Simulation summary

Crystal	Symmetry	System	Method	Remark	Result
Cd₃ZnSe₃Te	Pmm2	-	vdW-DF	-	formation enthalpy -0.6 eV/atom
Ta₃Ni₄	I4/mmm	+1% strain applied along the [100] axis	DFT-PBEsol	-	near-Fermi-level density of states (DOS, window half-width ≈ 0.2 eV) 0.515 states/eV per atom; total energy per atom referenced to zero strain 0.640 meV/atom; axial stress under uniaxial loading (tensile positive) 1.497 GPa
Ga	R3̄m	-	SCAN	-	near-Fermi-level density of states (DOS, window half-width ≈ 0.4 eV) 0.249 states/eV per atom
Ti₄Pd₂Si₃Ge	Amm2	-	HSEsol	-	near-Fermi-level density of states (DOS, window half-width ≈ 0.2 eV) 0.327 states/eV per atom
Pt₅SnP	P4/mmm	-	DFT-PBEsol	-	K0 229 GPa
Ag₂MnSiSSe₃	Cm	-	DFT (LDA)	doubtful: it includes the strain energy of another functional's geometry	formation enthalpy -0.2 eV/atom
ZrMoN2	P-6	-	DFT-r2SCAN	-	crystallographic density Dx 7.601 g cm⁻³; average nearest-neighbor distance 2.100 angstrom; a 5.274 angstrom; cell parameter along the c axis 5.854 angstrom; average Mo-site bond length (first coordination sphere) 2.119 angstrom
Ag2MgSnSTe3	Cc	-	PET-OMAD-S (machine-learned potential)	-	lowest Γ-point phonon frequency excluding acoustic modes (imaginary reported as negative) 19.01 cm-1